Simulation summary

Q: What does DFT-r2SCAN give for CrFe5Ir6 (space group Immm)?
A: The average QTAIM charge of Cr is 1.06 e, the average QTAIM charge of Fe is 0.77 e and the average QTAIM charge of Ir is -0.82 e.

Q: What does DFT-r2SCAN give for LaPdAl3 (space group I-4m2)?
A: The average QTAIM charge of La is 1.44 e, the average QTAIM charge of Pd is -1.88 e and the average QTAIM charge of Al is 0.15 e.